Within PW91, NaO4I (I41/a) (+2.4% uniaxial strain along [110]) is found to have an energy relative to the unstrained cell of 0.927 meV/atom and a uniaxial stress, positive in tension of 0.774 GPa.